DFT (LDA) run on antipolar orthorhombic (Pbca) HfO2 with Mn on 6.25% of the cation sites and compensating vacancies on 3.12% of the O sites, stress-free, one quasi-random Hf30Mn2O62 cell (remark: not checked against measurements) finished: pseudocubic short-axis length = 4.939 Å, middle pseudocubic lattice parameter = 5.022 Å, longest cell edge in the pseudocubic setting = 5.170 Å
r2SCAN on r2SCAN+rVV10 geometries run on Pca2_1 ZrO2 (011) slab in vacuum (8 cation layers), polar axis c, with 2 H2O taken up on each face per 38 Å² cell (remark: not checked against measurements; it may have no barrier to the lower form; sensitive to the arrangement of H; only metastable) finished: vacuum level offset ΔE_vac (positive polar face minus negative polar face) = -2.05 eV
r2SCAN-D4//ωB97X-D3(BJ) run on gas-phase dissociative ionization e⁻ + PhNMe2 → C8H10N (SMILES [CH2]N(C)c1ccccc1) + H⁺ + 2 e⁻, parent molecule: N,N-dimethylaniline finished: thermodynamic threshold (T = 0 K) = 17.22 eV
HSE06 on r2SCAN+rVV10 geometries run on rocksalt Al0.75Sc0.25N co-doped with 4.17% Zn on the cation sublattice and 4.17% O on the anion sublattice, stress-free, one quasi-random Al34Sc12Zn2N46O2 cell (remark: not checked against measurements) finished: E_VBM − E_VBM(wurtzite), aligned at the anions = 0.81 eV, E_CBM − E_CBM(wurtzite), aligned at the anions = -0.59 eV
r2SCAN+rVV10 run on a-SiO2 (4.1 OH/nm²), FC6H4NH2 adsorbed, 1.45 nm² cell (remark: one patch of a glass that a learned potential made; the slab has a lower form) finished: adsorption-induced change in cell dipole moment, positive with the positive end outward = 0.27 e Å, adsorption-energy ZPE correction = 0.06 eV, adsorption entropy from harmonic vibrational frequencies at 250 °C and 1 bar = -196 J/(mol K)
PBEsol ΔSCF on r2SCAN geometries run on m-HfO2, H_{i}-N_{O} pair, charge 0, on the O site with 3 Hf at 2.04 to 2.14 Å, atom: Hf with 6 O at 2.07 to 2.21 Å, 1 N at 2.11 Å and 1 H at 2.37 Å, 2.1 Å from the defect (remark: such values missed their lab check, which had only other elements; the frozen core may make Hf's shifts 10 to 20% too large) finished: Hf 4f core-level shift (CLS) referenced to the ideal bulk crystal = -0.19 eV
PW6B95-D3(BJ)//ωB97X-D3(BJ) run on gas-phase ligand exchange Hf(N(CH3)2)4 + BH3 → HfH(N(CH3)2)3 + BH2N(CH3)2 (remark: not checked against measurements) finished: H(TS) − ΣH(isolated starting reactants) at 298 K for step 2 of 2 on the singlet path = -119.7 kJ/mol
DFT-r2SCAN run on amorphous gallium zinc oxide with an atomic Ga:Zn ratio of 2:1, O atom (bonded to 2 Ga and 1 Zn; 3.38 Å from the defect) at an O vacancy (charge 0; the missing O was bonded to 3 Ga; nearest metals Ga at 1.6 Å, Ga at 1.7 Å, Ga at 2.4 Å, Ga at 2.8 Å and Zn at 3.1 Å) (remark: such values missed their lab check; a learned potential made the glass; includes a lasting rearrangement of the glass) finished: ¹⁷O QCC (C_Q) = 4.92 MHz, EFG tensor asymmetry = 0.33
DFT-r2SCAN run on wurtzite AlN doped with 33.3% La on the cation sites, stress-free, one quasi-random Al32La16N48 cell (remark: the same calculation in r2SCAN+rVV10 missed its lab check) finished: k_t² = 3.0 %
r2SCAN+rVV10 run on gallium- and lutetium-codoped wurtzite AlN, with 4.17% and 4.17% of cation sites occupied, respectively, stress-free, one quasi-random Al44Ga2Lu2N48 cell, single domain (remark: not checked against measurements) finished: C11 = 384 GPa, C12 = 141 GPa, C13 = 112 GPa, C33 = 360 GPa, C44 = 115 GPa
ωB97M(2)//PBE0-D3(BJ) run on gas-phase reaction WH6 + H2O → WH5(OH) + H2 (remark: not checked against measurements; the reactants first form a complex; the barrier from the reactants' complex may be much higher) finished: one-step barrier height in enthalpy at 298 K with respect to the free reactants = -32.8 kJ/mol
HSE06-D3//r2SCAN+rVV10 run on Si2H6 adsorbed on the chlorine-terminated Si0.5Ge0.5(100) surface with a (2×1) dimer reconstruction and a single Cl on each dimer atom, coverage 0.82 per nm², intact (remark: not checked against measurements; one random arrangement of the alloy; at best metastable, as a reacted form is lower in r2SCAN+rVV10) finished: ΔE_ads (negative means binding) = -0.31 eV